compound; space group; case; method; remark; result
monoclinic ZrO2; P21/c; Cl on O's site next to interstitial O, in its lowest form at each charge; r²SCAN; not checked against measurements; "relaxation volume at charge -2, Fermi level at the top of the valence band 12.0 Å^3; relaxation volume ΔV_rel of the -2 charge state, Fermi energy at the conduction band edge 11.7 Å^3"
clean (0001) facet of α-Al₂O₃; -; ligand transfer O* + Hhfac → O-H* + hfac*, which hands hfac to a top Al atom (originally bonded to 3 O), 1.37 nm² surface cell; r2SCAN+rVV10; "the saddle covers only a later part of the step; the saddle may be that of another motion"; "ΔE_ZPE for the forward barrier, taken from the beginning of the path -0.01 eV; ZPVE correction to the saddle-point energy relative to isolated reactants -0.01 eV"
GaN; P6₃mc, no. 186; WZ, isotropic in-plane tensile strain in (10-10), out-of-plane σzz = 0; r²SCAN; on a k-mesh that may miss the band edges; "calculated bandgap under a biaxial strain of 0% 2.31 eV; calculated bandgap under a biaxial strain of 0.8% 2.17 eV; calculated bandgap under a biaxial strain of 2% 1.96 eV; calculated bandgap under a biaxial strain of 4% 1.61 eV; calculated bandgap under a biaxial strain of 6% 1.27 eV; calculated bandgap under a biaxial strain of 8% 0.94 eV"
diamond cubic Si; Fd-3m; C on Si's site next to interstitial N, charge 0, spin 1/2, about C1 symmetry, nucleus: Si with 4 Si at 2.35 to 2.37 Å, 5.09 Å from the atom with the most spin; r2SCAN on HSE06 geometries; the isotropic part lacks core polarization; "isotropic HFCC of ²⁹Si -35.8 MHz; ²⁹Si dipolar hyperfine coupling T (A∥ = a_iso + 2T) -1.95 MHz"
an isolated pair of neutral Be and Nb atoms; -; lowest electronic state found, spin-unrestricted; scalar-relativistic r2SCAN; -; "net number of unpaired spins at a separation of 0.35 Å 3; net number of unpaired spins at a separation of 0.4 Å 3; net number of unpaired spins at a separation of 0.45 Å 1; net number of unpaired spins at a separation of 0.5 Å 1; net number of unpaired spins at a separation of 0.6 Å 1; net number of unpaired spins at a separation of 0.7 Å 1"
Cl on O's site in amorphous In-Ga-Zn oxide (In:Ga:Zn = 2:1:2); -; mean over sites, Fermi level at the conduction band minimum, against ½Cl2 and ½O2; HSE; "a learned potential made the glass; not checked against measurements"; formation energy in charge state +1 1.98 eV
clean RuAl(110); -; "surface Ru atom (bonded to 6 Al and 4 Ru, and to C of the adsorbate; 0.1 Å above the adsorbate-free surface's top heavy atom; one of 2 alike) beside reacted HfCp(NMe2)3 (split into C11H22HfN3 (on Al and Ru) and H (on Ru)), 1.00 nm⁻² coverage"; PBEsol ΔSCF on r2SCAN+rVV10 geometries; "its lab check passed, but had no case like this; its calibration, in a metal, may not carry over; other products may be lower"; Ru 3d5/2 XPS peak position on a Fermi-referenced binding-energy scale calibrated with one measured line 278.63 eV
V_O near the a-SiO₂/β-Ga₂O₃(-201) interface; -; site in the amorphous SiO₂ film, 1.4 Å off interface 1, CN = 2 (Si); TASK; "one site in one model; not converged with the cell's size; the same calculation in HSE06 missed its lab check"; (+2/0) charge transition level above the VBM of β-Ga₂O₃ 2.54 eV